formula & space group & case & method & work function φ [eV] \\
\hline
Ca2Ir2InSn3 & #8 & (100) surface plane, top layer Ca, then 2 Sn & r2SCAN meta-GGA & 3.01 \\
YMnRuGe2 & #119 & (001) surface plane, top layer Ge, then MnRu & r2SCAN meta-GGA & 4.78 \\
LaAl & #63 & (110) surface plane, top layer half a plane of La, then La & r2SCAN meta-GGA & 2.69 \\
LaTi2Ir2 & I4/mmm & (001) surface, ending in La over Ir & r2SCAN meta-GGA & 2.45 \\